* tetragonal titanium monoaluminide (P4/mmm, No. 123), one B atom captured by the Ti monovacancy, B with 4 Ti and 8 Al neighbors: r2SCAN+rVV10 on rescaled r2SCAN geometries (remark: not checked against measurements; run without spin, though r2SCAN would give the crystal moments; it has a very soft mode at the vacancy, so its vibrations are rough) energy released when the vacancy captures an interstitial B atom (positive if exothermic, with r²SCAN zero-point correction) 0.41 eV
* the gas-phase ion-pair formation e⁻ + CF3CH=CHF → CHFCHCF2⁺ + F⁻ + e⁻, parent molecule: (E)-1,3,3,3-tetrafluoropropene: r2SCAN-D4//ωB97X-D3(BJ) (remark: not checked against measurements) minimum energy thermochemically required for the reaction at 0 K 9.06 eV